SiH2I2* → SiHI2* + H* on F-precovered, Si-terminated tetragonal WSi2(112) (14.5 F/nm²), 1.24 nm² cell | rev-vdW-DF2 (remark: this method missed its lab check on clean surfaces' barriers; the layer has a lower arrangement that the search missed; the surface itself rearranges; counts from the reactant's rearranged layer; may include a further rebuilding of the surface; only an estimate, as no saddle converged) | saddle-point energy with respect to the gaseous reactant 1.09 eV | ΔΔE_TS (covered − clean, each vs. gas phase) 1.53 eV
bare rutile SnO2(110), etch step SOCl2(g) → Cl (on 1 Sn) + SOCl (on 1 O and 1 Sn) (SOCl2 breaking its S-Cl bond), 1.29 nm² cell | r²SCAN+rVV10 (remark: not checked against measurements; no saddle was found; sensitive to the slab's thickness) | activation energy E_a referenced to the path's starting point 0.00 eV
amorphous Ga-Zn mixed oxide with a molar Ga-to-Zn ratio of 2:1, Ga atom (bonded to 4 O; 3.99 Å from the defect) at interstitial H (charge -1; as a hydroxyl; nearest metals Ga at 2.4 Å, Zn at 2.4 Å, Zn at 2.5 Å, Ga at 3.0 Å and Ga at 3.4 Å) | HSE06 on r²SCAN geometries (remark: such values missed their lab check; a learned potential made the glass; metals trap two of the electrons; includes a lasting rearrangement of the glass; the sign means little, as η is near 1) | C_Q (e²qQ/h) of ⁷¹Ga -8.8 MHz
cubic zinc-blende Zn0.67Mg0.33O with 4.17% of the cations substituted by Ca, stress-free, one quasi-random Zn30Mg16Ca2O48 cell | r²SCAN+rVV10 (remark: not checked against measurements) | a-axis lattice constant 4.566 angstrom
the reaction H2* → 2 H* on Ru(0001) precovered with 1.9 Me-amd per nm², 1.59 nm² cell, Me-amd: N,N'-dimethylacetamidinate | RPBE//rev-vdW-DF2 (remark: the clean surface's cell may differ in width; the top lies below the separated reactants or products) | ΔΔE_TS (covered − clean, each vs. gas phase) -0.03 eV
In-Ga-Zn oxide (amorphous, 1:2:1 metal atomic ratio), O atom (bonded to 1 In, 1 Ga and 1 Zn; 3.94 Å from the defect) at interstitial H (charge +1; as a hydroxyl; nearest metals Ga at 2.4 Å, Ga at 2.5 Å, Zn at 2.9 Å, In at 3.1 Å and Ga at 3.2 Å) | HSE06 on r²SCAN geometries (remark: such values missed their lab check; a learned potential made the glass; the sign means little, as η is near 1) | C_Q(¹⁷O) 5.58 MHz
clean monoclinic HfO2(001) slab, Cl atom (bonded to Al, and to 2 Hf of the surface; Cl-Al 2.39 Å, Cl-surface Hf 2.53 to 2.80 Å) of intact adsorbed AlCl3, coverage 0.95 per nm² | PBEsol ΔSCF on r²SCAN+rVV10 geometries (remark: its lab check passed, but had no case like this; the surface is metastable, as it has a lower form; at best metastable, as a reacted form is lower) | binding energy E_b of the chlorine 2p3/2 level with respect to the vacuum level of the surface without adsorbates (calibrated to one measured line) 204.79 eV
Mg at the symmetric Σ5 (310)[001] tilt GB in W (bcc), substituting for W, 3.15 solute atoms per nm² | PBEsol+SOC + Landauer transport (remark: the same calculation in r2SCAN missed its lab check on pure metals' clean boundaries; may not be converged) | added area-specific resistance vs. the undoped boundary 0.59 fΩ m² | areal resistance 1.83 fΩ m² | mean electron reflectance 59.6 % | area-normalized Landauer conductance 0.3259 ×10¹⁵ S/m²
rutile TiO2 in P4_2/mnm, #136, substitutional iridium impurity at the titanium site (Ir_Ti), charge +2, spin 3/2, about D2h symmetry, nucleus: Ti with 6 O at 1.93 to 2.06 Å, 3.63 Å from the atom with the most spin, mean of 4 alike | DD-PBE0 on HSE06 geometries | atomic spin population (Voronoi partitioning) 0.002 electrons
CH2C(CH)NH2(ads) → CH2C(CH)NH(ads) + H(ads) on Al/Cu-terminated θ-CuAl2(101) | rev-vdW-DF2 (remark: not checked against measurements; the surface itself rearranges; a pose that displaces a surface atom is lower) | reaction energy at infinite separation of the adsorbed species -0.04 eV
wurtzite AlN, complex of a substitutional calcium impurity at the aluminum site and a substitutional calcium impurity at the aluminum site (Ca_Al–Ca_Al), charge -1, spin 1/2, about Cs symmetry, nucleus: N with 4 Al at 1.87 to 1.91 Å, 2.83 Å from the atom with the most spin, mean of 2 alike | PBEsol on HSE06 geometries | ¹⁴N isotropic hyperfine coupling constant 2.48 MHz | ¹⁴N anisotropic hyperfine constant b (A∥ = a + 2b) 3.11 MHz | C_Q(¹⁴N) 0.17 MHz | atomic spin population (Voronoi partitioning) 0.057 electrons
In-Ga-Zn oxide (amorphous, 1:4:1 metal atomic ratio), Ga atom (with a share of the trapped electrons; neighbours O at 1.87, 1.93 and 2.01 Å; nearest metal In at 2.56 Å; 3.28 Å from the defect) at interstitial H (charge -1; as a hydroxyl; nearest metals In at 2.4 Å, Ga at 2.5 Å, Ga at 2.7 Å, In at 2.8 Å and In at 2.8 Å) | DFT (r2SCAN) (remark: a learned potential made the glass; metals trap two of the electrons, and in HSE06 such forms are almost never as stable as charge +1; includes a lasting rearrangement of the glass) | Δn_s in the atomic sphere relative to the same atom without the defect 0.13
amorphous In-Zn mixed oxide with a molar In-to-Zn ratio of 2:1, O atom (neighbours Zn at 1.92 Å (which has 4 O), In at 2.07 Å (5 O), In at 2.10 Å (6 O), In at 2.42 Å (6 O); 1.86 Å from the defect) at an O vacancy (charge +2; the missing O was bonded to 3 In and 1 Zn; nearest metals Zn at 1.9 Å, In at 2.3 Å, In at 2.6 Å, In at 2.7 Å and In at 3.2 Å), 1 eV broadening, energy scale calibrated to ZnO's measured peak | r²SCAN with half a core hole (remark: such values missed their lab check; a learned potential made the glass) | O K-edge absorption onset at a cross section of 0.25 Mb 531.76 eV | centre of gravity of the oxygen K-edge X-ray absorption spectrum over 528–548 eV 538.47 eV | energy of the 1st of 3 peaks in the oxygen K-edge X-ray absorption spectrum 533.9 eV | position of the 2nd of 3 oxygen K-edge absorption peaks 538.0 eV | O K-edge XANES peak position (peak 3 of 3) 544.3 eV
Pca2₁ ZrO2 with 6.25% Sc on cation sites and 3.12% H on anion sites, stress-free, one quasi-random Zr30Sc2O62H2 cell | r²SCAN+rVV10 (remark: not checked against measurements) | mean electronic dielectric constant 5.05
a-Ta2O5 surface, OH coverage 4.7 nm⁻², reaction O-H* + O-TaCl4* → (O)2TaCl3* + HCl (later ligand exchange; following O-H* + TaCl5 → O-TaCl4* + HCl; the grafted Ta is bonded to one O of the surface; one surface proton has also moved), 1.27 nm² cell | ωB97M-V//r²SCAN+rVV10 (remark: not checked against measurements; may be largely strain; one patch of a glass that a learned potential made) | energy of reaction to the separated products 0.43 eV | reaction energy with products still adsorbed 0.45 eV
the second transition state in the aqueous cleavage of the Y-O bond of Y(OH)2(H2O)-OSi(OH)3 (a cluster model of a silicate of Y) by HF, 3 further explicit waters, etchant at 1 mol/L, a path on which the metal first binds the new group; at this point: Y-O breaks | B3LYP-D4/C-PCM | length of the Y–O bond to the leaving group 3.193 angstrom | imaginary frequency magnitude 87 1/cm
In-Ga-Zn oxide (amorphous, 10:1:1 metal atomic ratio), O atom (neighbours In at 2.04 Å (which has 6 O), In at 2.05 Å (5 O), In at 2.11 Å (6 O)), defect-free, quenched sample 5, 1 eV broadening, energy scale calibrated to ZnO's measured peak | r²SCAN with half a core hole (remark: not checked against measurements; a learned potential made the glass) | maximum cross-section σ_max of the 1st of 2 O K-edge absorption peaks 1.10 Mb | O K-edge XANES peak height (absolute cross section, 2nd of 2 peaks) 0.86 Mb
TiSi in Pnma, #62, vacancy-assisted gallium migration, on Si's site, paired with a vacancy of Si, axes b < c < a | DFT (r2SCAN) | QTAIM (Bader) net atomic charge of Ga at the saddle point -1.06 e | μ(Ga) at the transition state 0.01 Bohr magnetons | relaxation volume at the saddle point 7.9 Å^3 | shortest Ga–Si separation in the transition-state geometry 2.42 angstrom | shortest Ga–Ti separation in the transition-state geometry 2.58 angstrom
V2N in P-31m, dissolved Sn, rich limits set by the pure elements or spontaneous vacancies, ignoring other compounds | optB86b-vdW on r²SCAN geometries (remark: the same calculation in r2SCAN missed its lab check; this route is in doubt) | equilibrium E_a for V-vacancy-assisted diffusion from the ground-state site, V-rich 5.05 eV | equilibrium activation energy Q for diffusion via V vacancies in the N-rich limit, measured from its lowest-energy site 3.41 eV
O vacancy holding one H in amorphous In-W oxide (In:W = 14:1) | DD-PBE0 (remark: a learned potential made the glass; not checked against measurements; only 4 of 12 sites gave a value) | σ(ΔE) over sites per H for vacancy filling from H2(g), q_empty = 0, q_filled = +1, E_F = E_CBM 0.45 eV
amorphous In-Ga-Zn oxide (In:Ga:Zn = 2:1:3), O atom (neighbours Ga at 1.85 Å (which has 4 O), Zn at 1.93 Å (4 O), Zn at 1.98 Å (4 O); 2.48 Å from the defect) at an O vacancy holding one H (charge -1; as H on metal; the missing O was bonded to 2 In and 1 Ga; nearest metals In at 1.9 Å, Ga at 1.9 Å, In at 2.4 Å, Zn at 2.6 Å and Zn at 3.3 Å) | LAK on r²SCAN geometries (remark: such values missed their lab check; a learned potential made the glass; it may ionize in a larger cell; metals trap two of the electrons, and in HSE06 such forms are almost never as stable as charge +1) | C_Q(¹⁷O) 4.57 MHz | quadrupole asymmetry parameter η 0.73
H_i defect in amorphous In-W oxide, cation ratio In:W = 5:1, charge -1, with H bonded to In at 1.92 Å, In at 2.05 Å, and 2.50 Å from the nearest O | DFT (r2SCAN) (remark: a learned potential made the glass; this method's wavenumbers just missed their lab check) | top harmonic frequency among the H vibrations 1221 1/cm | net atomic charge of H from Bader analysis -0.46 e
α-Ga2O3 (R-3c) with a 6.25% Ce fraction on the Ga sublattice (2.6×10²¹ cm⁻³), periodic array of neutral dopants, at the undoped r2SCAN lattice, no spin-orbit coupling | HSE06 on r²SCAN geometries (remark: not checked against measurements) | electron–dopant scattering potential (rms matrix element × cell volume) for states 0.86 Å⁻¹ apart and 1.91 eV from the band edge 32 eV Å³
Ru(C6H6) adsorbed on Al/Ru-terminated RuAl(110) | RPBE//rev-vdW-DF2 (remark: the same calculation in rev-vdW-DF2 missed its lab check) | ΔE_f (vs. Ru(s), CH4(g), H2(g)) 7.24 eV
ferroelectric LiNbO3, substitutional bromine impurity at the oxygen site (Br_O), with the pure elements as reservoirs | r²SCAN with HSE06 band edges (remark: not checked against measurements) | E_form (E_F at midgap) 3.46 eV | most stable charge state with the Fermi level at midgap 1 e
amorphous In-Zn oxide (In:Zn = 1:3), O atom (bonded to 2 In and 2 Zn at 1.96 to 2.21 Å), defect-free, quenched sample 5 | DFT (r2SCAN) (remark: such values missed their lab check; a learned potential made the glass) | C_Q(¹⁷O) -2.11 MHz | quadrupole asymmetry parameter η 0.57
reaction Zr(CH3)Cp2Cl* → ZrCp2Cl* + CH3* on Al-terminated D023-ZrAl3(110) | rev-vdW-DF2 (remark: this method puts whole depositions too far uphill) | reaction energy at infinite separation of the adsorbed species -0.64 eV
2-atom Mg cluster on the unpassivated (001) surface of β-Mo2N-type tetragonal W2N, unreacted with the surface | DFT (PBEsol) (remark: the same calculation in r2SCAN+rVV10 missed its lab check; the heaped form may be barely stable, or a saddle; the surface is metastable, as it has a lower form) | relative energy of the upright or heaped isomer with respect to the flat-lying isomer 2.05 eV
Zn0.67Mg0.33O (wurtzite), In content 4.17% of cation sites, compensating cation vacancies 2.08% of cation sites, stress-free, one quasi-random Zn29Mg16In2O48 cell, lowest unconstrained path found for polarization reversal in 48 formula units | DFT (LDA) (remark: not checked against measurements) | barrier height for polarization switching 28.9 meV per formula unit
In-Ga-Zn oxide (amorphous, 2:3:1 metal atomic ratio), O atom (bonded to 3 Ga; 1.97 Å from the defect) at an O vacancy holding two H (charge +2; as one H on metal and a hydroxyl; the missing O was bonded to 2 In and 2 Ga; nearest metals Ga at 1.9 Å, Ga at 2.4 Å, In at 2.5 Å, In at 3.0 Å and In at 3.4 Å) | LAK on r²SCAN geometries (remark: such values missed their lab check; a learned potential made the glass) | C_Q(¹⁷O) 4.46 MHz
m-ZrO2 in P21/c with Se replacing anions on 6.25% of anion sites, stress-free, Zr32O60Se4 cell | DFT (PBEsol) (remark: not checked against measurements) | E − E_Pca2_1 -59.9 meV per formula unit
HfZrO4 in Pc, Ag on Hf's site, net spin 1 μB at charge -2 and 0 μB at charge -3 | r²SCAN + one-dimensional multiphonon theory with HSE06 coupling (remark: such values missed their lab check badly, and real capture can be far faster) | electron capture cross section by direct multiphonon emission at 300 K for the defect in charge state -2 5.1e-23 cm²